- amorphous Si3N4, surface groups: 4.3 NH2/nm² + 4.3 NH/nm², reaction C6H5S* + H2O → PhSH + OH* at a full inhibitor layer of benzenethiol (bound by PhSH + NH2* → C6H5S* + NH3; 3.4 per nm²), surface cell area 1.16 nm²: r2SCAN+rVV10 (remark: its edge-sharing tetrahedra may be unusually reactive; one patch of a glass that a learned potential made; the slab has a lower form) length of the new O-Si bond in the product 1.65 Å
- amorphous Si2N2O (1.7 NH2/nm², 3.4 OH/nm², 3.4 NH/nm²), reaction Ru(tmm)(CO)3 → RuC7H6O3* (in which the surface's Si-N bond parts; Ru(tmm)(CO)3 = tricarbonyl(trimethylenemethane)ruthenium), surface cell area 1.18 nm²: r2SCAN+rVV10 (remark: its edge-sharing tetrahedra may be unusually reactive; one patch of a glass that a learned potential made; the slab has a lower form) length of the new O-Si bond in the product 1.63 Å, length of the new C-N bond in the product 1.35 Å
- a-SiO2 with an OH site density of 4.1 sites/nm², reaction C8H11O3Si* + H* → C8H12O3Si at a full inhibitor layer of trimethoxy(phenyl)silane (bound by SiPh(OMe)3 + H* → SiC8H11O2* + CH4O; 2.1 per nm²), surface cell area 1.45 nm²: r2SCAN+rVV10 (remark: one patch of a glass that a learned potential made; the reference surface relaxed to a lower form; the slab has a lower form) length of the new O-Si bond in the product 1.66 Å
- Si(001)-(2×1) with all other surface sites capped by H, reaction H2O(g) → OH* + H* (dissociative adsorption; OH goes to the Si atom and H to the Ge atom) at the two atoms of one dimer (bare Si and bare Ge), 2.36 nm² supercell: r2SCAN+rVV10 length of the new O-Si bond in the product 1.66 Å, length of the new H-Ge bond in the product 1.53 Å